DFT results

Calculations on a nanosheet of Bi$_2$Sb$_4$Se$_4$Te$_5$ (Cm, No. 8) (layer count 1) with N12 (remark: doubtful: it includes the strain energy of another functional's geometry) yield a formation energy of -0.21 eV atom⁻¹. With PET-OMat-S (machine-learned potential), we obtain for intermetallic TaCo$_4$Ga$_3$ (I4/mmm, No. 139) a formation energy of -0.31 eV atom⁻¹. Calculations on Ta4Mo5 (I4/mmm) with r2SCAN yield a formation energy of -0.12 eV atom⁻¹. Calculations on strontium lead copper oxide (SrPbCuO$_3$) (C2/c, No. 15) with HSE06 (remark: doubtful: it includes the strain energy of another functional's geometry) yield a formation energy of -1.37 eV atom⁻¹. Calculations on Al$_4$NP$_3$ (Cm, No. 8) with PBEsol+D3 (remark: doubtful: it includes the strain energy of another functional's geometry) yield a formation energy of -0.65 eV atom⁻¹. Calculations on intermetallic Sc$_4$Ru$_3$Fe (I4/mmm, No. 139) with MACE-MPA-0 (machine-learned potential) yield a formation energy of -0.42 eV atom⁻¹. Calculations on Nb$_2$Sn$_3$S$_7$Se$_3$ (Cm, No. 8) with r2SCAN+D3(BJ) yield a formation energy of -0.74 eV atom⁻¹. Calculations on titanium tungsten oxide (TiWO$_4$) (Pnc2, No. 30) with PBEsol yield a formation energy of -2.48 eV atom⁻¹. Calculations on intermetallic PdNi$_2$Sn$_4$ (R-3m, No. 166) with r2SCAN yield a formation energy of -0.26 eV atom⁻¹. Calculations on copper germanium sulfide (Cu$_2$GeS$_3$) (Cmc2$_1$, No. 36) with PBEsol yield a formation energy of -0.37 eV atom⁻¹. Measurements on Cu2GeS3 (Cc) find a formation enthalpy of -213.7 kJ/mol (298 K, EMF). With r2SCAN, we obtain for rubidium silver platinum fluoride (RbAgPtF$_6$) (P312, No. 149) a formation energy of -1.89 eV atom⁻¹. With PET-OMAD-S (machine-learned potential), we obtain for Be$_2$SnGeP$_4$ (I-4, No. 82) a formation energy of -0.25 eV atom⁻¹.